Computed values

According to VASP (PBEsol, Makov-Payne), vacant triply coordinated oxygen site next to one Ta and one La atom in HfO2 with Δμ(O) set to −1 eV has a thermal depth of the first trapped electron of 1.46 eV, an E_opt of the first trapped electron of 2.56 eV, an effective correlation energy U_eff of 0.323 eV and an E_B of 1.07 eV.